Simulation summary

compound & space group & method & p-type doping limit above the VBM [eV] & n-type pinning energy below the CBM [eV] \\
\hline
tetragonal ordered Sc₀.₂₅Al₀.₇₅N & I-42m & the study of doping limits (r2SCAN, against HSE06's band edges) & 0.88 & -1.29 \\
hexagonal ordered GaSb₀.₂₅P₀.₇₅ & P6₃mc & the study of doping limits (r2SCAN+rVV10, against HSE06's band edges) & -0.95 & -0.37 \\